DFT results

Calculations on dipotassium hexafluoromanganate (space group No. 225) with r2SCAN + spin-orbit coupling yield an orbital magnetic moment of manganese with spins along c of -0.015 μ_B and an orbital magnetic moment of manganese with spins along the a axis of -0.015 μ_B.
With r2SCAN + spin-orbit coupling, we obtain for MnIn3Br5 (space group No. 140) an orbital magnetic moment of manganese with spins along c of 0.012 μ_B and an orbital magnetic moment of manganese with spins along the a axis of 0.015 μ_B.
With r2SCAN + spin-orbit coupling, we obtain for YAlIrO6 (space group No. 163) an Ir orbital moment for magnetization along [0.22 0 1] of -0.026 μ_B, an O orbital moment for magnetization along [0.22 0 1] of 0.013 μ_B, an Ir orbital moment for magnetization along [1 0 −0.06] of -0.002 μ_B and an O orbital moment for magnetization along [1 0 −0.06] of 0.011 μ_B.
With r2SCAN meta-GGA, we obtain for the 193Ir Mössbauer spectrum of Y3Ir4Ge13 (space group Pm-3n) an Ir quadrupole splitting of 0.91 mm/s, an electric field gradient V_zz at Ir of 5.92 ×10²¹ V/m² and an EFG asymmetry parameter η at the Ir site of 0.00.
Calculations on 193Ir Mössbauer spectroscopy of Fe6CoIr (space group No. 65) with r2SCAN meta-GGA yield an Ir quadrupole splitting of 0.73 mm/s, an electric field gradient V_zz at Ir of 4.45 ×10²¹ V/m² and an EFG asymmetry parameter η at the Ir site of 0.60.
With HSE06 + spin-orbit coupling, we obtain for NaZn4As3 (space group No. 166) an undoped thermopower at 300 K with ∇T along a of -126 uV/K and an undoped c-axis Seebeck coefficient at 300 K of -941 uV/K.
With r2SCAN with HSE06 band edges, we obtain for Sr vacancy in BaSrZn2O2Se2 (space group P3m1) (in the growth that favours it most) (remark: further charges may be stable) a defect formation energy of the +4 charge state for E_F at the valence band edge of 0.07 eV, a defect formation energy of the +3 charge state for E_F at the valence band edge of 1.25 eV and a defect formation energy of the +2 charge state for E_F at the valence band edge of 1.89 eV.
Calculations on Yb2CuOsO6 (space group No. 12) with r2SCAN+U yield a magnitude of the Os quadrupole coupling constant of 272 MHz and an Os NQR frequency ν_NQR (highest line) of 140 MHz.
Calculations on CaAuGa (space group Pnma) with r2SCAN meta-GGA yield an electric field gradient V_zz at Au of 19.3 ×10²¹ V/m² and an EFG asymmetry parameter η at the Au site of 0.43.
Calculations on Fe3Ga2 (space group No. 12) with r2SCAN meta-GGA yield an electric field gradient V_zz at Ga of 4.52 ×10²¹ V/m², an EFG asymmetry parameter η at the Ga site of 0.17, a magnitude of the Ga quadrupole coupling constant of 18.7 MHz and a Ga NQR frequency ν_NQR (highest line) of 9.39 MHz.
Calculations on γ-SeO2 (space group Pmc21) with r2SCAN+rVV10 and r2SCAN yield an α_e of 2.62, a binding energy of the electron polaron of 160 meV, an electron polaron effective mass of 2.1 m_0 and an effective mass of the hole polaron of 13 m_0.
With r2SCAN meta-GGA, we obtain for 193Ir Mössbauer spectroscopy of SrIrCu2 (space group No. 166) an Ir quadrupole splitting of 2.24 mm/s, an electric field gradient V_zz at Ir of 14.5 ×10²¹ V/m² and an EFG asymmetry parameter η at the Ir site of 0.00.
With r2SCAN+rVV10 with HSE06 band edges, we obtain for I4/mmm Bi2O2Se(103) on F-43m GaAs(110) a CBO (Bi2O2Se relative to GaAs) of -1.34 eV.
Calculations on Sr2Cu2ZnO2Se2 (space group No. 139) with HSE06 + spin-orbit coupling yield an intrinsic carrier concentration n_i at T = 900 K of 3.6e+14 cm^-3.
Calculations on a substitutional Sb impurity at the Ge site in SrGa2Ge2O8 (space group No. 14) (site 4e at 0.44 0.7 0.06, in the growth that favours it most) with r2SCAN with HSE06 band edges yield a defect formation energy of the +1 charge state for E_F at the valence band edge of -1.66 eV, a defect formation energy of the 0 charge state for E_F at the valence band edge of 1.92 eV and a defect formation energy of the -1 charge state for E_F at the valence band edge of 5.84 eV.
With r2SCAN meta-GGA, we obtain for Ca8AgZn2 (space group No. 12) a magnetic moment of 0.00 μB/atom.